We ran r²SCAN+rVV10 on aluminum- and tantalum-doped TiO₂ anatase (1 Al and 1 Ta in place of titanium in 16 formula units) (lowest arrangement found, stress-free, space group Pmm2) (remark: not checked against measurements) and found that its largest O displacement magnitude u_max from ideal positions is 0.07 Å.
When SrTiO₃ (perovskite, 4 f.u. cell, 1 Ba in place of Sr) ((001) film at +2% biaxial strain, space group Pmm2) is calculated with r²SCAN+rVV10 (remark: not checked against measurements; functionals give different space groups; for one orientation of the dopants), the largest O displacement magnitude u_max from ideal positions is 0.05 Å.
We ran r²SCAN+rVV10 on SrTiO₃ (perovskite, 8 f.u. cell, 4 Ba in place of Sr) (one quasi-random cell, (001) film at -3% biaxial strain, space group P42mc) (remark: not checked against measurements; for one orientation of the dopants) and found that its largest O displacement magnitude u_max from ideal positions is 0.10 Å.
When RP-phase Sr₂TiO₄ with 2 Ca_Sr per 4 f.u. (lowest arrangement found, stress-free, space group Cm) is calculated with r²SCAN+rVV10 (remark: not checked against measurements; its symmetry isn't settled), the largest O displacement magnitude u_max from ideal positions is 0.29 Å.
We ran r²SCAN+rVV10 on La/Ta co-substituted rutile TiO₂ (1 La and 1 Ta per 8 f.u., each replacing one Ti) (lowest arrangement found, stress-free, space group P1) (remark: not checked against measurements; the rutile cell is partly reconstructed) and found that its largest O displacement magnitude u_max from ideal positions is 0.50 Å.
We ran r²SCAN+rVV10 on SrTiO₃ (perovskite, 4 f.u. cell, 3 Ba in place of Sr) (lowest arrangement found, (001) film at +2% biaxial strain, space group Pmm2) (remark: not checked against measurements; for one orientation of the dopants) and found that its largest O displacement magnitude u_max from ideal positions is 0.06 Å.
We ran r²SCAN+rVV10 on BaZrO₃ (perovskite, 8 f.u. cell, 2 Ca in place of Ba) (one quasi-random cell, stress-free, space group Pmm2) (remark: not checked against measurements) and found that its largest O displacement magnitude u_max from ideal positions is 0.50 Å.
When SrHfO₃ (perovskite, 8 f.u. cell, 2 Ca in place of Sr) (one quasi-random cell, stress-free, space group P21/m) is calculated with r²SCAN+rVV10 (remark: not checked against measurements), the largest O displacement magnitude u_max from ideal positions is 0.55 Å.
When RP-phase Sr₂TiO₄ with 1 Zr_Ti per 4 f.u. (stress-free, space group P4/m) is calculated with r²SCAN+rVV10 (remark: not checked against measurements), the largest O displacement magnitude u_max from ideal positions is 0.30 Å.
When perovskite-phase SrHfO₃ with 2 tantalum substituted for hafnium and 1 strontium vacancy for every 8 formula units (lowest arrangement found, stress-free, space group P1) is calculated with r²SCAN+rVV10 (remark: not checked against measurements), the largest O displacement magnitude u_max from ideal positions is 0.45 Å.
When RP-phase Sr₃Ti₂O₇ with 1 Ca_Sr per 2 f.u. (stress-free, space group P1) is calculated with r²SCAN+rVV10 (remark: not checked against measurements), the largest O displacement magnitude u_max from ideal positions is 0.23 Å.
We ran r²SCAN+rVV10 on anatase TiO2 with 1 Mg for Ti and 2 Ta for Ti in 8 formula units (lowest arrangement found, stress-free, space group Cm) (remark: not checked against measurements) and found that its largest O displacement magnitude u_max from ideal positions is 0.15 Å.